Compound	Space group	System	Functional	Remark	Result	measured
LuScV3O8	Cm	-	r²SCAN	-	Sc–neighbour distance averaged over the 6 closest atoms 2.149 Å; Lu–neighbour distance averaged over the 6 closest atoms 2.211 Å	-
Au3Cu	P6_3/mmc	-	PBEsol	-	formation energy per atom -0.02 eV/atom	Au3Cu (phase not stated): formation enthalpy -16.1 kJ/mol (298 K)
Mg2RhAl3	P63/mmc	-	r2SCAN+SOC	-	electronic density of states near the Fermi level (within about 0.4 eV) 0.361 states/eV per atom	-
SnSi3C2Ge2	Fmm2	-	SG4	-	electronic density of states near the Fermi level (within about 0.4 eV) 0.255 states/eV per atom	-
TiCu2	-	(10-10) thin film, about 7 Å thick, with Co for the outermost Cu	r²SCAN	doubtful	electronic density of states near the Fermi level (within about 0.2 eV) 0.930 states/eV per atom; electron spin polarization in an energy window around EF -22.39 %; maximum local spin moment 1.829 μ_B	-
La2WN4	Fddd	(010) face, 13.3 Å film	HSE06	-	IP 4.74 eV	-
La3InSn3	C2/m	-	r2SCAN+D3(BJ)	-	electronic density of states near the Fermi level (within about 0.4 eV) 0.640 states/eV per atom	-
iron(II,III) oxide	I4_1/amd	-	TM	-	electronic density of states near the Fermi level (within about 0.4 eV) 0.692 states/eV per atom; electron spin polarization in an energy window around EF -46.65 %; maximum local spin moment 3.974 μ_B	Fe3O4 (Fd-3m): ordered moment 3.6 μB (single crystal, for Fe, 298 K, B (octahedral) site, possibly 1.2% Ti, room temperature uncertain)
Ba2CN2BrI	P1	-	PBEsol	doubtful: it relaxed to a cell whose proportions differ from the given one's by over 8%	V/N 27.8 A^3/atom	-
zinc oxalate	P2_1/c	cadmium replacing zinc, 1 in 4	HSE06+D3(BJ)	doubtful: it includes the strain energy of another functional's geometry	energy of substitution 0.67 eV	-
rock-salt zirconium nitride	Fm-3m	platinum replacing zirconium, 1 in 27	HSE06	doubtful	energy of substitution 5.27 eV	-
In2Ga2STe3	R3m	(11-20) surface, 4.1 Å film	PBEsol	-	calculated smallest valence-to-conduction band gap at the same k-point 0.579 eV	-
ordered FeSi1.75Ge0.25	Imm2	-	r²SCAN	-	formation energy per atom 0.06 eV/atom	-
Zr6CuTe2	P-62m	-	PET-OMat-S (machine-learned potential)	-	formation energy per atom -0.49 eV/atom	-
K2NaTiOF5	I4mm	(100) face, 11.7 Å film	PBEsol	-	IP 6.83 eV	-
InGaNAs	Pmc21	(110) surface, 13.2 Å film	PET-OMAD-S (machine-learned potential)	-	surface energy γ 0.65 J/m^2	-